DFT results

At the HSE06 level, ordered Mg₀.₄Zn₀.₆S₀.₈Se₀.₂ (space group No. 8) shows a calculated smallest direct gap of 3.220 eV. At the PBEsol level, a (100)-oriented NbCa₂N₃ surface (space group No. 15) (9.2 Å thick film) shows a calculated smallest direct gap of 1.794 eV. At the HSE06 level, the (11-20) surface of BaSiF6 (space group R-3m) (14.4 Å film) shows a calculated smallest direct gap of 9.252 eV. At the SCAN level, a (112̄0)-oriented SnInI₃ surface (space group No. 148) (8.0 Å thick film) shows a calculated smallest direct gap of 2.207 eV. According to HSE06, ordered Si₀.₅Ge₀.₅ (space group No. 69) has a calculated smallest direct gap of 0.739 eV. At the HISS level, a sheet of AgHS (space group Aem2) (4 layers) shows a calculated smallest direct gap of 3.317 eV and a hole mass (harmonic mean over directions) of 0.392 m_e. According to HSE06, the (11-20) surface of GaSiO3 (space group P-31m) (9.4 Å film) has a calculated smallest direct gap of 4.758 eV. According to HSE06, a (010)-oriented BiK₃O₄ surface (space group No. 2) (12.3 Å thick film) has a calculated smallest direct gap of 2.883 eV. At the PBEsol level, the (100) surface of Cd2HgS2Te (space group I-4m2) (6.5 Å film) shows a calculated smallest direct gap of 0.886 eV. At the MS-PBEl level, a (100)-oriented BiSr₂RbO₅ surface (space group No. 71) (8.5 Å thick film) shows a calculated smallest direct gap of 1.683 eV. According to HSE06@PBE, ordered In₀.₅Al₀.₅Sb (space group No. 160) has a calculated smallest direct gap of 0.967 eV. According to HSE12s, Ra₂GeO₄ (space group No. 139) has a calculated smallest direct gap of 4.455 eV.